Calculated properties

compound  space group  system  functional  remark  result
ZnInGaO4  R3m  S on O's site, ordered model, (1 Ga + 3 Zn)-coordinated O site, neutral, 1e20 defects/cm³  HSE06 (partly with r²SCAN force constants) + T-matrix and Boltzmann transport  the same calculation in r2SCAN missed its lab check; the real, disordered material conducts heat much less well  average phonon-defect scattering rate at 0.5 THz 0.0048 ns⁻¹; average phonon-defect scattering rate at 1 THz 0.092 ns⁻¹; average phonon-defect scattering rate at 1.5 THz 0.74 ns⁻¹; average phonon-defect scattering rate at 2 THz 5.6 ns⁻¹; average phonon-defect scattering rate at 3 THz 50 ns⁻¹; average phonon-defect scattering rate at 4 THz 44 ns⁻¹
beta-Ga$_2$O$_3$  -  point defect In$_\text{Ga}$, octahedral Ga position, charge q = 0, defect density 1e20 cm⁻³  PBEsol (partly with r²SCAN force constants) + T-matrix and Boltzmann transport  the same calculation in r2SCAN missed its lab check; the longest shear waves are probably too slow  average phonon-defect scattering rate at 1 THz 0.15 ns⁻¹
3C-SiC  F-43m  Zn on Si's site, charge -2, no free-carrier scattering, 1e20 defects/cm³  r²SCAN + T-matrix and Boltzmann transport  this method missed its lab check on dopants that give free carriers; the defect's scattering is probably a little low  average phonon-defect scattering rate at 2 THz 0.21 ns⁻¹; average phonon-defect scattering rate at 3 THz 1.9 ns⁻¹; average phonon-defect scattering rate at 4 THz 17 ns⁻¹; average phonon-defect scattering rate at 6 THz 250 ns⁻¹; average phonon-defect scattering rate at 8 THz 71 ns⁻¹; average phonon-defect scattering rate at 12 THz 87 ns⁻¹
2H-AlN  -  point defect Ti$_\text{Al}$, neutral charge state, 1 unpaired electron, defect concentration 1 × 10²⁰ cm⁻³  HSE06 (partly with r²SCAN force constants) + T-matrix and Boltzmann transport  the same calculation in r2SCAN missed its lab check; leaves out scattering by the defect's spin or reorientation  average phonon-defect scattering rate at 2 THz 0.56 ns⁻¹; average phonon-defect scattering rate at 3 THz 4.2 ns⁻¹; average phonon-defect scattering rate at 4 THz 38 ns⁻¹; average phonon-defect scattering rate at 6 THz 160 ns⁻¹; average phonon-defect scattering rate at 8 THz 79 ns⁻¹; average phonon-defect scattering rate at 12 THz 50 ns⁻¹
β-Si3N4  P63/m  H on N's site, 2c (on the threefold axis) N site, charge +2, no free-carrier scattering, 1e20 defects/cm³  HSE06 (partly with r²SCAN force constants) + T-matrix and Boltzmann transport  the same calculation in r2SCAN missed its lab check on dopants that give free carriers; the defect's scattering is probably a little low; this method makes the pure crystal's conductivity far too high; rough, as a distortion around the defect is nearly unstable  average phonon-defect scattering rate at 2 THz 0.84 ns⁻¹; average phonon-defect scattering rate at 3 THz 31 ns⁻¹; average phonon-defect scattering rate at 4 THz 150 ns⁻¹; average phonon-defect scattering rate at 6 THz 96 ns⁻¹; average phonon-defect scattering rate at 8 THz 120 ns⁻¹; average phonon-defect scattering rate at 12 THz 120 ns⁻¹
c-Si  -  point defect As$_\text{i}$, q = +1, defect density 1×10²⁰ cm⁻³, without phonon-carrier scattering  r²SCAN + T-matrix and Boltzmann transport  this method missed its lab check on dopants that give free carriers  average phonon-defect scattering rate at 1 THz 0.66 ns⁻¹; average phonon-defect scattering rate at 1.5 THz 5.5 ns⁻¹; average phonon-defect scattering rate at 2 THz 150 ns⁻¹; average phonon-defect scattering rate at 3 THz 280 ns⁻¹; average phonon-defect scattering rate at 4 THz 190 ns⁻¹; average phonon-defect scattering rate at 6 THz 160 ns⁻¹
monoclinic HfO$_2$  P2$_1$/c  point defect P$_\text{Hf}$, 1E20 defects/cm3 of charge -1, P relaxes away from the ideal site, phonon scattering by carriers not included  r²SCAN + T-matrix and Boltzmann transport  this method missed its lab check on dopants that give free carriers; the defect's scattering is probably a little low; the host's anharmonic force constants fit less well than usual  average phonon-defect scattering rate at 1.5 THz 3.3 ns⁻¹; average phonon-defect scattering rate at 2 THz 11 ns⁻¹; average phonon-defect scattering rate at 3 THz 48 ns⁻¹; average phonon-defect scattering rate at 4 THz 79 ns⁻¹; average phonon-defect scattering rate at 6 THz 91 ns⁻¹; average phonon-defect scattering rate at 8 THz 120 ns⁻¹
cubic C  Fd-3m  point defect Al$_\text{C}$, q = -1, defect density 1×10²⁰ cm⁻³, without phonon-carrier scattering  r²SCAN + T-matrix and Boltzmann transport  this method missed its lab check on dopants that give free carriers  average phonon-defect scattering rate at 4 THz 0.26 ns⁻¹; average phonon-defect scattering rate at 6 THz 1.6 ns⁻¹; average phonon-defect scattering rate at 8 THz 7.4 ns⁻¹; average phonon-defect scattering rate at 12 THz 310 ns⁻¹; average phonon-defect scattering rate at 16 THz 160 ns⁻¹; average phonon-defect scattering rate at 24 THz 100 ns⁻¹
B1 MgO  -  point defect Al$_\text{Mg}$, q = +1, defect density 1×10²⁰ cm⁻³, without phonon-carrier scattering  r²SCAN + T-matrix and Boltzmann transport  this method missed its lab check on dopants that give free carriers; the defect's scattering is probably a little low  average phonon-defect scattering rate at 2 THz 0.039 ns⁻¹; average phonon-defect scattering rate at 3 THz 0.21 ns⁻¹; average phonon-defect scattering rate at 4 THz 0.72 ns⁻¹; average phonon-defect scattering rate at 6 THz 9.7 ns⁻¹; average phonon-defect scattering rate at 8 THz 55 ns⁻¹; average phonon-defect scattering rate at 12 THz 67 ns⁻¹
ZB InP  -  Er on In's site, neutral, 1e20 defects/cm³  r²SCAN + T-matrix and Boltzmann transport  this method missed its lab check  average phonon-defect scattering rate at 0.5 THz 0.099 ns⁻¹; average phonon-defect scattering rate at 1 THz 2.9 ns⁻¹; average phonon-defect scattering rate at 1.5 THz 59 ns⁻¹; average phonon-defect scattering rate at 2 THz 43 ns⁻¹; average phonon-defect scattering rate at 3 THz 19 ns⁻¹
wurtzite ZnO  P63mc  Nb on Zn's site, charge +3, no free-carrier scattering, 1e20 defects/cm³  PBEsol (partly with r²SCAN force constants) + T-matrix and Boltzmann transport  the same calculation in r2SCAN missed its lab check on dopants that give free carriers; the defect's scattering is probably a little low; the change in the bonds probably reaches beyond the atoms calculated  average phonon-defect scattering rate at 1.5 THz 17 ns⁻¹; average phonon-defect scattering rate at 2 THz 63 ns⁻¹; average phonon-defect scattering rate at 3 THz 100 ns⁻¹; average phonon-defect scattering rate at 4 THz 94 ns⁻¹
zinc-blende AlP  -  point defect Sn$_\text{P}$, q = -1, defect density 1×10²⁰ cm⁻³, without phonon-carrier scattering  PBEsol (partly with r²SCAN force constants) + T-matrix and Boltzmann transport  the same calculation in r2SCAN missed its lab check on dopants that give free carriers; the defect's scattering is probably a little low  average phonon-defect scattering rate at 1 THz 0.78 ns⁻¹; average phonon-defect scattering rate at 1.5 THz 9.7 ns⁻¹; average phonon-defect scattering rate at 2 THz 250 ns⁻¹; average phonon-defect scattering rate at 3 THz 84 ns⁻¹; average phonon-defect scattering rate at 4 THz 100 ns⁻¹; average phonon-defect scattering rate at 6 THz 80 ns⁻¹